| formula | symmetry | system | functional | remark | result | measured |
|---|---|---|---|---|---|---|
| Hf1 S3 Te1 Zr1 | Cm | - | DFT-LDA | doubtful: it includes the strain energy of another functional's geometry | ΔHf -1.59 eV/atom | - |
| Co1 Ir2 Ru1(110) slab | P4/mmm | slab thickness = 7.5 Å | DFT-LDA | - | computed Eg 0.00 eV | - |
| Bi2 S1 Sb2 Te5 | - | neutral Te vacancy (V_Te) (site 3 of 5) in a sheet, 20-atom supercell | r²SCAN+D3(BJ) | doubtful | ionization potential 4.98 eV | - |
| Co5 Nb1 | Cmmm | - | DFT (r2SCAN) | - | V/N 11.7 Å3/atom | - |
| Ga1 Pt3 Sc4 | R-3m | In replacing Ga (In_Ga), 1/4 substitution | DFT (r2SCAN) | - | energy of substitution 0.43 eV | - |
| Au4 Ca3 Sc1 | P4/mmm | Zn replacing Au (Zn_Au) (14-fold site), 1/16 substitution | DFT (PBEsol) | doubtful | mean density of states in a window of roughly ±0.4 eV centred on EF 0.600 states/eV per atom | - |
| Ga1 Mn2 Zn1(110) slab | Fm-3m | slab thickness = 4.1 Å | DFT (PBEsol) | doubtful: this method may have relaxed the cell to another structure than the given one | E_vac − EF 4.66 eV | - |
| Pt1 S6 Sn1 Zr1 | Cm | nanosheet, layer count 2 | rVV10 | - | conduction band minimum below the vacuum level 5.35 eV | - |
| PdTe (palladium monotelluride) | R3m | Bi replacing Te (Bi_Te), 16.7% Bi doping | DFT (r2SCAN) | - | lattice constant a 11.26 Å; cell length c 3.785 Å; mean dopant-site bond length (CN = 5) 2.799 Å; change in average atomic volume 0.778 % | - |
| Ga2O3 (gallium sesquioxide) | Pbcn | (010) surface plane, slab thickness = 7.5 Å | DFT-LDA | - | computed Eg 1.00 eV | bulk Ga2O3 (β, C2/m): optical gap = 4.55 eV (single crystal, (010) face, UV transmission) |
| Mo1 N7 Ti4 Zr2 | C2/m | - | DFT (r2SCAN) | - | mean density of states in a window of roughly ±0.4 eV centred on EF 0.423 states/eV per atom | - |
| Au2 Zn4 Zr3(001) slab | C2/m | slab thickness = 21.0 Å | BEEF-vdW | - | E_vac − EF 4.32 eV | - |
| wolframite-type magnesium wolframate | P2/c | Ag replacing W (Ag_W), 1/4 substitution | hybrid DFT (HSE06) | - | computed largest energy gap near the Fermi level 1.912 eV; computed energy gap between occupied and unoccupied states 1.806 eV; total magnetization of the cell 1 μ_B; largest atomic spin magnetic moment 0.667 μ_B | undoped MgWO4 (wolframite, P2/c): band gap = 4.06 eV (direct, optical absorption) |
| K2HgSeTe | P21/m | - | DFT (PBEsol) | - | aggregate shear-wave velocity VS 1.098 km/s; Debye temperature ΘD from the average sound velocity 110.4 K | - |
| NbAs2 | C2/m | V substituting for Nb, 1 in 16 | hybrid DFT (HSE06) | - | computed energy gap between occupied and unoccupied states 0.078 eV | - |
| Cu2 Hg1 S2 Sn1 Te2 | Fmm2 | Zn replacing Hg (Zn_Hg), 1/4 substitution | DFT (r2SCAN) | - | energy of substitution -0.92 eV | - |
| V3O7 (trivanadium heptaoxide) | Pmmn | - | r²SCAN+rVV10 | - | largest atomic spin magnetic moment 0.635 μ_B | - |
| Ba1 Ca2 Mg1 Se4 | Cmcm | Te replacing Se (Te_Se) (next to 4 Ca), 1/16 substitution | PET-OMat-S (machine-learned potential) | - | energy of substitution 0.61 eV | - |
| anti-CdI2-type ditantalum carbide | - | Ge replacing C (Ge_C), 1/9 substitution | DFT (r2SCAN) | - | lattice constant a 3.154 Å; cell length c 4.988 Å; mean dopant-site bond length (CN = 6) 2.381 Å; change in average atomic volume 3.796 % | - |
| KMgTlSiTe4 | I222 | Se substituting for Te, 1 in 16 | hybrid DFT (HSE06) | - | computed largest energy gap near the Fermi level 2.369 eV; computed energy gap between occupied and unoccupied states 2.369 eV | - |
| CoCu5 | Pm | - | HSE12 | - | magnetization M 0.33 μB/atom | - |
| B1 C3 Sc3 | P4/mmm | neutral Sc vacancy (V_Sc) (6-fold site), supercell size: 28 atoms, reference: pure elements | PET-OMat-S (machine-learned potential) | - | formation energy E_f 7.40 eV | - |
| Pd3 Ti5(110) slab | P4/mmm | slab thickness = 4.1 Å | vdW-DF2 | - | E_vac − EF 3.57 eV | - |
| Hf4GeC2P | P-6m2 | - | DFT (r2SCAN) | - | ΔHf -1.09 eV/atom | - |